Computed values

Calculations on the complex formed by an interstitial H atom and an interstitial O atom (Hᵢ–Oᵢ) in 4H-silicon carbide in P6₃mc (4H polytype, charge 0, spin 1/2, about C1 symmetry, nucleus: C with 4 Si at 1.87 to 1.90 Å, 4.48 Å from the atom with the most spin) with r²SCAN on HSE06 geometries (remark: this charge is never the stable one) yield a site spin magnetisation (Voronoi-cell integration) of 0.012 electrons.
With HSE06, we obtain for the complex formed by Al at a substitutional site and an interstitial Cr atom (Al_Si–Crᵢ) in Si (silicon) (charge +1, spin 2, about Cs symmetry, nucleus: Cr with 1 Al at 2.48 Å and 9 Si at 2.53 to 2.83 Å, part of the defect and with the most spin) a site spin magnetisation (Voronoi-cell integration) of 3.697 electrons, an integrated s spin density inside the atomic PAW sphere of 0.037 electrons, a p contribution to the site's PAW-sphere spin magnetisation of 0.038 electrons and an integrated d spin density inside the atomic PAW sphere of 3.460 electrons.
Calculations on a Ga substitutional on Si (Ga_Si) in low quartz (silica) (charge 0, spin 1/2, about C1 symmetry, nucleus: Si with 4 O at 1.60 to 1.63 Å, 3.53 Å from the atom with the most spin) with PBEsol on HSE06 geometries (remark: HSE06, which gave the structure, may spread the hole too far) yield a site spin magnetisation (Voronoi-cell integration) of 0.000 electrons.
Calculations on an interstitial Li atom (Liᵢ) in monoclinic hafnium oxide (charge 0, spin 1/2, about C1 symmetry, nucleus: Hf with 7 O at 2.03 to 2.25 Å, 3.65 Å from the atom with the most spin) with HSE06 (remark: this charge is never the stable one) yield a site spin magnetisation (Voronoi-cell integration) of 0.008 electrons and an integrated d spin density inside the atomic PAW sphere of 0.008 electrons.
Calculations on the complex formed by a Mg substitutional on Si and a N vacancy (Mg_Si–V_N) in beta-silicon nitride (charge -2, spin 1/2, on the N site with 3 Si at a mean 1.73 Å, about Cs symmetry, nucleus: Si with 3 N at 1.77 to 1.78 Å, 2.95 Å from the atom with the most spin) with PBEsol on HSE06 geometries yield a site spin magnetisation (Voronoi-cell integration) of 0.270 electrons.